Simulation summary

Within PBEsol, trigonal ordered Ga0.5Al0.5N (No. 156) is found to have a calculated direct band gap of 2.814 eV.
tetragonal AuGaS2 (No. 122) was studied in r2SCAN0+SOC, where its calculated direct band gap equals 1.820 eV.
Within r2SCAN, tetragonal FrNa2AsS4 (No. 121) (+2.25% biaxial strain in the (100) plane, other dimensions held) is found to have a calculated direct band gap of 2.526 eV.
tetragonal ordered Si0.5Ge0.5O2 (No. 119) was studied in HSE06, where its calculated direct band gap equals 6.370 eV.
Within HSE06, hexagonal YSH (No. 194) is found to have a calculated direct band gap of 2.901 eV.
Within HSE06, tetragonal ordered ZnSe0.5Te0.5 (No. 115) is found to have a calculated direct band gap of 1.958 eV. Experiment gives ZnSe0.5Te0.5 (alloy, F-43m) a band gap of 2.12 eV.
Within HSE06, tetragonal B2PAs (No. 122) is found to have a calculated direct band gap of 2.091 eV.
Within DD-PBE0, orthorhombic NbVO5 (No. 40) (+1.2% biaxial strain in the (001) plane) is found to have a calculated direct band gap of 4.613 eV.
hexagonal NaAlPH (No. 186) was studied in CAM-B3LYP, where its calculated direct band gap equals 6.686 eV.
Within HSEsol, cubic NaSrCdBi (No. 216) (remark: doubtful: the gap is so narrow that the bands may be crossed or inverted) is found to have a calculated direct band gap of 0.116 eV.
Within HSE06+D3(BJ), 1T-HfS2 (P-3m1) (at 6 GPa) is found to have a calculated direct band gap of 2.416 eV.
In3GaSeS3 (Pm) (-3% biaxial strain in the (001) plane) was studied in PBEsol (remark: doubtful: it relaxed to a cell whose proportions differ from the given one's by over 8%), where its calculated direct band gap equals 1.351 eV.